First-principles data

monoclinic zirconia in P2₁/c, Mg substitutional on Zr (Mg_Zr), charge -2; DFT (r2SCAN); 3-atom average of the Zr net atomic charge (Bader) at 3.4 Å from the defect center 2.65 e; 2-atom average of the Zr net atomic charge (Bader) at 3.5 Å from the defect center 2.66 e; Bader partial charge q on one zirconium atom lying 3.6 Å from the defect center 2.65 e; Bader partial charge q on one oxygen atom lying 3.7 Å from the defect center -1.30 e; Bader partial charge q on one zirconium atom lying 3.8 Å from the defect center 2.63 e